V5MoRu2C2N2 [C2] by DFT (PBEsol) => volume 10.7 Å^3/atom
monoclinic CdHg2Te3 (010) surface [Cc], 6.9 Å film by HSE06 hybrid DFT (remark: doubtful: it includes the strain energy of another functional's geometry) => specific surface energy 0.20 J/m²
tetragonal BaCu2O2 [I41/amd], Rh substitutional on Cu (Rh_Cu), 1 in 12 by DSH (remark: doubtful: the run may have ended in a false, metastable or unconverged electronic or spin state) => calculated energy separation between the highest filled and lowest empty states 0.000 eV, max. atomic spin moment ms 1.465 μB
CrB-type BMn (001) surface, 13.2 Å film by HSEsol (remark: doubtful: it includes the strain energy of another functional's geometry) => specific surface energy 2.81 J/m²
trigonal BaSi2 [P-3m1], Ta substitutional on Ba (Ta_Ba), 11.1% Ta by r2SCAN meta-GGA => mean distance between the dopant and its 6 nearest neighbours 2.756 Å, volumetric strain based on volume per atom -3.356 %
tetragonal AgLa5Sn2 [I4/mmm], Li substitutional on Ag (Li_Ag), 1 in 4 by r2SCAN meta-GGA => substitutional energy -0.15 eV
trigonal MgS2Te2Zn3 [P3m1], neutral Te vacancy (V_Te) (site 2 of 4), 48-atom cell, from the pure elements by DFT (PBEsol) => defect formation energy 2.09 eV
rhombohedral As2Ga5N2P [R3m], S substitutional on As (S_As) (site 2 of 2), 1 in 8 by mBEEF (remark: doubtful: it includes the strain energy of another functional's geometry) => substitutional energy -0.62 eV
monoclinic Bi4O10SiSn [Cm] by SevenNet-0+D3(BJ) (machine-learned potential) => heat of formation -1.70 eV per atom
trigonal AlInN3Sc [P3m1], neutral N self-interstitial (N_i), 48-atom cell by r2SCAN meta-GGA => largest host-atom relaxation distance 0.740 Å
tetragonal AlCoY2 (110) surface [P4/mmm], 9.6 Å film by HSE06 hybrid DFT => calculated energy gap 0.00 eV
monoclinic In3Pd7 [C2/m], neutral Pd vacancy (V_Pd) (site 1 of 4), 30-atom cell by r2SCAN meta-GGA => mean radial shift ⟨Δr⟩ of the defect's first neighbours (negative if inward) -0.037 Å, largest host-atom relaxation distance 0.206 Å
InAl5As6 [C2] by DFT-LDA => calculated energy gap 1.45 eV
orthorhombic NiTaTe2 [Pmna], 2D form, 1 layer by rVV10 => cleavage energy 0.48 J/m²
Ti4AlSb [C2/m] by TM => mean density of states in a window of roughly ±0.2 eV centred on EF 0.865 states/eV per atom
monoclinic Al2S3 [Cm] by HSE06 hybrid DFT => length of lattice vector a 6.514 Å, unit cell dimension b 11.15 Å, unit-cell edge length c 3.664 Å, D_calc 2.266 g/cm^3, average nearest-neighbor distance 2.221 Å, mean S–neighbor distance (2 nearest neighbors) 2.253 Å; vs observed: Al2S3 (wurtzite, P63mc): density = 2.55 g/cm³
chalcopyrite AlCuSe2 [I-42d], As substitutional on Cu (As_Cu), 1 in 10 by PBEsol0+SOC => calculated width of the largest electronic gap close to EF 2.326 eV, calculated energy separation between the highest filled and lowest empty states 2.326 eV; vs observed: undoped AlCuSe2 (chalcopyrite, I-42d): band gap = 2.67 eV (298 K)
tetragonal Ba2O4Ta (001) surface [I4/mmm], 19.9 Å film by HSE06 hybrid DFT => calculated energy gap 0.00 eV
Ag2Cu3, (101)-cut slab, about 8 Å thick, with Ir for the outermost Ag by HSE06 hybrid DFT => mean density of states in a window of roughly ±0.2 eV centred on EF 0.393 states/eV per atom
monoclinic Cd2PbSe3 (010) surface [C2/c], 18.5 Å film by r2SCAN+rVV10 => VBM depth below vacuum 4.79 eV
tetragonal Ag2BeSe4Sn [I-4] by r2SCAN meta-GGA => heat of formation -0.45 eV per atom
trigonal Al2AsBP2 (11-20) surface [P3m1], 9.2 Å film by PBEsol+D3(BJ) => EA 4.50 eV
orthorhombic Cs2F4OTe [Cmcm], Sb substitutional on Te (Sb_Te), 1 in 4 by DD-r2SCANH => calculated energy separation between the highest filled and lowest empty states 4.735 eV, total magnetic moment per cell 1 μB, max. atomic spin moment ms 0.136 μB
trigonal CoPd [P-3m1] by r2SCAN meta-GGA => length of lattice vector a 2.659 Å, unit-cell edge length c 12.83 Å, D_calc 10.48 g/cm^3, average nearest-neighbor distance 2.550 Å, shortest nearest-neighbor distance 2.480 Å
monoclinic C4Hf5N [C2/m] by PET-MAD-S 1.6 (machine-learned potential) (remark: without LO-TO splitting) => ω_max(Γ) 652 cm⁻¹
Ni5Ru3 [Amm2] by DFT (PBEsol) => mean density of states in a window of roughly ±0.4 eV centred on EF 1.566 states/eV per atom, alloy formation energy referenced to the P63/mmc phases of ruthenium and nickel 102.1 meV atom⁻¹
tetragonal BC2LaY (100) surface [I4mm], 11.2 Å film by DFT (PBEsol) => calculated energy gap 0.00 eV
monoclinic O8Ru3Sr2 (110) surface [C2/m], 16.2 Å film by HSE06 hybrid DFT (remark: doubtful: it includes the strain energy of another functional's geometry) => specific surface energy 0.82 J/m²
Y6PdIn2 [P-62m], neutral B interstitial, 27-atom cell, from the pure elements by PET-OMat-S (machine-learned potential) => defect formation energy 0.28 eV
trigonal BaCu2Se2 (11-20) surface [P-3m1], 10.4 Å film by DFT (PBEsol) => specific surface energy 0.35 J/m²
La2Pd4Ge3As [P4mm], neutral La vacancy (next to 8 Ge and 8 Pd), 30-atom cell by LAK => mean density of states in a window of roughly ±0.4 eV centred on EF 0.513 states/eV per atom
monoclinic Mo6Nb [C2/m] by r2SCAN meta-GGA => mean density of states in a window of roughly ±0.4 eV centred on EF 0.523 states/eV per atom